Simulation summary

Formula & Case & Functional & Mean d_Si-Ni to the surface prior to the kick [Å] & Length of its Si-Si bond to the surface (before the kick) [Å] & Bader charge on the kicked Si atom before the kick [e] & Mean Bader charge ⟨q_Ni⟩ of its bonding partners before the recoil [e] & Mean Bader charge ⟨q_Si⟩ of its bonding partners before the recoil [e] \\
\hline
bare NiSi(010), in the setting Pnma, whose b is the shortest axis & recoil ejection of Si from the surface, kick along the outward normal to the Si atom, which has 4 Si-Ni and 1 Si-Si bonds to the surface and lies 0.01 Å below the highest atom, 1.13 nm² cell at 0 K & r2SCAN meta-GGA & 2.33 & 2.46 & 0.30 & -0.44 & 0.50 \\